Calculated properties

compound	space group	functional	ΔE relative to 2H [meV atom⁻¹]
MoTe2	P-6m2	rVV10	12.29
3R-WSe2	-	optB88-vdW	1.22